Simulation summary

With B3LYP-D4/C-PCM, we obtain for the second transition state in the aqueous cleavage of the Si-B bond of SiH2(OH)-BH3⁻ (a cluster model of boron-doped silicon) by water (helped by H3PO4) (3 further explicit waters, etchant at 1 mol/L, direct path with no adduct; at this point: Si-O forms and Si-B breaks) a Si-B distance (bond to the leaving group) of 2.399 Å, a magnitude of the imaginary frequency of 72 cm-1, a Si-O distance (forming bond) of 2.616 Å and an angle between the forming bond and the bond to the leaving group of 152 degrees.